DFT results

the Au8ZnAl2(001) surface [P-1] (19.8 Å thick) was studied in GGA-PBEsol, where its mean distance to the closest neighbouring atom equals 2.605 Å, its slab thickness d between the centres of the outermost atoms equals 17.77 Å and its minimum interatomic distance equals 2.518 Å.

Within GGA-PBEsol, a (100)-cut slab of PdAuSn6Sb2 (thickness ≈ 12 Å, indices referred to the ordered cell, Bi substituted for the outermost Sn) is found to have a mean distance to the closest neighbouring atom of 2.826 Å, a distance between the outermost atomic planes of 9.437 Å and a nearest-neighbor distance between a substituted site and the rest of the film of 2.879 Å.